r2SCAN+rVV10 predicts that ZrPtSe₂Te₂ (space group P3̄m1) has an energy of formation of -0.73 eV/atom.
r2SCAN+rVV10 gives Li₂SiSe₂S (space group Cmc2₁) a mean electron mass of 0.55 m_e.
r²SCAN predicts that RhCoZnAl (space group F4̄3m) has a volume of 12.4 Å³/atom.
GGA-PBEsol predicts that Mg5SeTe4 (space group I-4) has a hole mass (harmonic mean over directions) of 0.440 m_e, a shear modulus (Hill average) of 12.24 GPa, a Young's modulus (Hill average) of 33.19 GPa, an elastic constant C11 of 51.88 GPa and an elastic constant C12 of 29.99 GPa.
mBEEF predicts that D022 tantalum trialuminide (space group I4/mmm) has a density of states within about 0.2 eV of the Fermi level of 0.153 states/eV per atom and a mean Fermi velocity of 3.435 10⁵ m/s.
SevenNet-0 (machine-learned potential) gives In₅BN₅P (space group Cm) a volume of 15.9 Å³/atom.
GGA-PBEsol gives Sc₄PdAu₂Ga (space group R3̄m) a bulk modulus of 110 GPa.
r2SCAN+rVV10 gives InBiSe2 (space group R3m) (+0.5% uniaxial strain along [1-100]) a mean electron mass of 0.22 m_e.